DFT results

GdBiO2S (space group P3m1) was studied in r²SCAN, where its electron effective mass for density of states calculations equals 2.0 m_e, its effective DOS Nc (T = 300 K) equals 7.1e+19 cm^-3, its energy separation to the next conduction band of the same spin equals 0.10 eV, its effective mass of a hole (m*h) equals 0.81 m_e, its density-of-states mass md* for holes equals 1.1 m_e and its valence-band effective DOS at 300 K equals 2.8e+19 cm^-3. Within r²SCAN, CaIn2Si2O8 (space group P2_1/c) is found to have an electron effective mass for density of states calculations of 0.47 m_e, an effective DOS Nc (T = 300 K) of 8e+18 cm^-3, an energy of the next conduction band above the lowest one of 1.83 eV, an effective mass of a hole (m*h) of 6.7 m_e, a density-of-states mass md* for holes of 10 m_e and a valence-band effective DOS at 300 K of 8.2e+20 cm^-3. Within r²SCAN, La2BeGa2O7 (space group P-42_1m) is found to have an electron effective mass for density of states calculations of 0.51 m_e, an effective DOS Nc (T = 300 K) of 9.1e+18 cm^-3, an energy of the next conduction band above the lowest one of 0.65 eV, an effective mass of a hole (m*h) of 6.1 m_e, a density-of-states mass md* for holes of 11 m_e and a valence-band effective DOS at 300 K of 9e+20 cm^-3. Within r²SCAN+U, KCe2NbO6 (space group C2/m) is found to have an electron effective mass for density of states calculations of 6.6 m_e, an effective DOS Nc (T = 300 K) of 4.3e+20 cm^-3, an energy separation to the next conduction band of the same spin of 0.07 eV, a density-of-states mass md* for holes of 28 m_e, a valence-band effective DOS at 300 K of 3.8e+21 cm^-3 and an E(VB) − E(VB−1) in the spin channel of the valence-band maximum of 0.14 eV. C9H14N2O6 (space group P21) was studied in r²SCAN+rVV10, where its electron effective mass for density of states calculations equals 13 m_e, its effective DOS Nc (T = 300 K) equals 1.2e+21 cm^-3, its energy of the next conduction band above the lowest one equals 0.00 eV, its effective mass of a hole (m*h) equals 2.9 m_e, its density-of-states mass md* for holes equals 3.0 m_e and its valence-band effective DOS at 300 K equals 1.3e+20 cm^-3. K3LaCe2Se6 (space group C2/m) was studied in r²SCAN+rVV10, where its electron effective mass for density of states calculations equals 22 m_e, its effective DOS Nc (T = 300 K) equals 2.6e+21 cm^-3, its energy separation to the next conduction band of the same spin equals 0.00 eV, its density-of-states mass md* for holes equals 31 m_e, its valence-band effective DOS at 300 K equals 4.4e+21 cm^-3 and its E(VB) − E(VB−1) in the spin channel of the valence-band maximum equals 1.56 eV. FrCaBr3 (space group Pm-3m) was studied in r²SCAN+rVV10, where its electron effective mass for density of states calculations equals 0.32 m_e, its effective DOS Nc (T = 300 K) equals 4.4e+18 cm^-3, its energy of the next conduction band above the lowest one equals 0.21 eV, its effective mass of a hole (m*h) equals 1.9 m_e, its density-of-states mass md* for holes equals 7.3 m_e and its valence-band effective DOS at 300 K equals 4.9e+20 cm^-3. Ta2VO6 (space group C2/m) was studied in r²SCAN+U, where its electron effective mass for density of states calculations equals 2.0 m_e, its effective DOS Nc (T = 300 K) equals 7.1e+19 cm^-3, its energy separation to the next conduction band of the same spin equals 0.13 eV, its effective mass of a hole (m*h) equals 22 m_e, its density-of-states mass md* for holes equals 24 m_e and its valence-band effective DOS at 300 K equals 3e+21 cm^-3. Cs2AuHI6 (space group I4/mmm) was studied in r²SCAN+rVV10, where its electron effective mass for density of states calculations equals 2.3 m_e, its effective DOS Nc (T = 300 K) equals 8.9e+19 cm^-3, its energy of the next conduction band above the lowest one equals 2.77 eV, its effective mass of a hole (m*h) equals 1.2 m_e, its density-of-states mass md* for holes equals 4.4 m_e and its valence-band effective DOS at 300 K equals 2.3e+20 cm^-3. Rb2LiNp2Se6 (space group C2/m) was studied in r²SCAN+rVV10, where its electron effective mass for density of states calculations equals 5.9 m_e, its effective DOS Nc (T = 300 K) equals 3.6e+20 cm^-3, its energy separation to the next conduction band of the same spin equals 0.08 eV, its effective mass of a hole (m*h) equals 4.3 m_e, its density-of-states mass md* for holes equals 5.5 m_e and its valence-band effective DOS at 300 K equals 3.2e+20 cm^-3. Na3LiPa2S6 (space group C2/m) was studied in r²SCAN, where its electron effective mass for density of states calculations equals 11 m_e, its effective DOS Nc (T = 300 K) equals 9.3e+20 cm^-3, its energy separation to the next conduction band of the same spin equals 0.00 eV, its density-of-states mass md* for holes equals 30 m_e, its valence-band effective DOS at 300 K equals 4.1e+21 cm^-3 and its E(VB) − E(VB−1) in the spin channel of the valence-band maximum equals 2.35 eV. C24H34N2O2Si2 (space group P-1) was studied in r²SCAN+rVV10, where its electron effective mass for density of states calculations equals 4.3 m_e, its effective DOS Nc (T = 300 K) equals 2.3e+20 cm^-3, its energy of the next conduction band above the lowest one equals 0.20 eV, its effective mass of a hole (m*h) equals 42 m_e, its density-of-states mass md* for holes equals 12 m_e and its valence-band effective DOS at 300 K equals 1.1e+21 cm^-3.